First-principles data

Compound  System  Functional  Remark  ΔE_diss(0 K) [eV]
gas-phase dissociation GaMe(Me-amd) → GaMe + Me-amd  Me-amd: N,N'-dimethylacetamidinato  PBE0-D3(BJ)//ωB97X-D3(BJ)  not checked against measurements  2.28
O atom loss from gaseous OsOF4 to form OsF4  -  PBE0-D3(BJ)//ωB97X-D3(BJ)  not checked against measurements; a ground state's spin is unsure  4.59
gas-phase dissociation Ni(CO)2(NCMe) → Ni(CO)(NCMe) + CO  NCMe: acetonitrile  r2SCAN-D4//ωB97X-D3(BJ)  not checked against measurements  1.60
gas-phase dissociation AlMe(acac) → AlMe + acac  acac: acetylacetonato  ωB97M-V//ωB97X-D3(BJ)  not checked against measurements  3.86
gas-phase dissociation IrCp(PF3) → Ir(PF3) + Cp  -  PBE0-D3(BJ)//ωB97X-D3(BJ)  not checked against measurements; a ground state's spin is unsure  3.29
Ir–H bond in gas-phase IrH  -  CCSD(T)//ωB97X-D3(BJ)  not checked against measurements; includes a large, rough spin-orbit shift  3.06
the gas-phase dissociation nHexNH2 → CH3CH2CH2CH2CH2CHNH2 + H  parent molecule: hexylamine  B2GP-PLYP-D3(BJ)//ωB97X-D3(BJ)  not checked against measurements  3.80
O atom loss from gaseous SeO2F to form SeOF  -  ωB97M-V//ωB97X-D3(BJ)  not checked against measurements  2.36
O atom loss from gaseous POI2 to form PI2  -  B2GP-PLYP-D3(BJ)//ωB97X-D3(BJ)  not checked against measurements  4.82
gas-phase dissociation AlBr3(PMe3) → AlBr3 + PMe3  -  ωB97M-V//ωB97X-D3(BJ)  not checked against measurements  1.57
Cl atom loss from gaseous GeCl2(OH)2 to form GeCl(OH)2  -  CCSD(T)//ωB97X-D3(BJ)  not checked against measurements  4.04
O atom loss from gaseous SiOCl(OH) to form SiCl(OH)  -  r2SCAN-D4//ωB97X-D3(BJ)  not checked against measurements  5.70
reaction CH3CHF(g) → CHF(g) + CH3(g)  parent molecule: 1-fluoroethyl radical  r2SCAN-D4//ωB97X-D3(BJ)  not checked against measurements  3.88
gas-phase dissociation Mo(MeCp)(CO)2 → Mo(MeCp)(CO) + CO  -  B2GP-PLYP-D3(BJ)//ωB97X-D3(BJ)  not checked against measurements; a ground state's spin is unsure; spin-contaminated  2.21
O atom loss from gaseous Ti(O)H to form TiH  -  B2GP-PLYP-D3(BJ)//ωB97X-D3(BJ)  not checked against measurements  7.17
gas-phase dissociation ZnCl(NEtMe) → ZnCl + NEtMe  -  ωB97M-V//ωB97X-D3(BJ)  not checked against measurements  2.88
gas-phase dissociation (SiMe2OMe)2O → (CH3)2SiOSi(CH3)2OCH3 + OCH3  parent molecule: 1,3-dimethoxytetramethyldisiloxane  PBE0-D3(BJ)//ωB97X-D3(BJ)  not checked against measurements  4.91
gas-phase dissociation SiH2MeCl → SiH2Me + Cl  -  PBE0-D3(BJ)//ωB97X-D3(BJ)  not checked against measurements  4.70
the gas-phase dissociation TiF(OH)2 → Ti(OH)2 + F  -  B2GP-PLYP-D3(BJ)//ωB97X-D3(BJ)  not checked against measurements  6.32
reaction PtO(OH)(g) → PtO(g) + OH(g)  -  ωB97M-V//ωB97X-D3(BJ)  not checked against measurements  3.37
gas-phase dissociation ZrCpF2 → ZrCpF + F  -  r2SCAN-D4//ωB97X-D3(BJ)  not checked against measurements  6.66
gas-phase dissociation Si(nBu)F2 → Si(nBu)F + F  -  ωB97M-V//ωB97X-D3(BJ)  not checked against measurements  5.04
the gas-phase dissociation AlMe2(PH3) → AlMe2 + PH3  -  r2SCAN-D4//ωB97X-D3(BJ)  not checked against measurements  0.52
gas-phase dissociation tBuBr → CH3CBrCH3 + CH3  parent molecule: tert-butyl bromide  r2SCAN-D4//ωB97X-D3(BJ)  not checked against measurements  3.30
the gas-phase dissociation WOI2 → WOI + I  -  B2GP-PLYP-D3(BJ)//ωB97X-D3(BJ)  not checked against measurements  3.55
Rh(SiH3)(g) dissociating to Rh(g) and SiH3(g)  -  PBE0-D3(BJ)//ωB97X-D3(BJ)  not checked against measurements; a ground state's spin is unsure; an atom's spin-orbit lowering may be too small  2.79
gas-phase dissociation SnMe2(SiH3) → SnMe(SiH3) + CH3  -  CCSD(T)//ωB97X-D3(BJ)  not checked against measurements  1.79
the gas-phase dissociation SnF3(OH) → SnF3 + OH  -  r2SCAN-D4//ωB97X-D3(BJ)  not checked against measurements  3.46
Rh–H bond in gas-phase RhH  -  ωB97M-V//ωB97X-D3(BJ)  not checked against measurements; a ground state's spin is unsure; an atom's spin-orbit lowering may be too small  2.99
gas-phase dissociation MoO2Cl(OMe) → MoO2(OMe) + Cl  -  B2GP-PLYP-D3(BJ)//ωB97X-D3(BJ)  not checked against measurements  4.44
the gas-phase dissociation GaMe(OH) → Ga(OH) + CH3  -  r2SCAN-D4//ωB97X-D3(BJ)  not checked against measurements  0.92
the gas-phase dissociation MgCl(OiPr) → Mg(OiPr) + Cl  -  ωB97M-V//ωB97X-D3(BJ)  not checked against measurements  4.87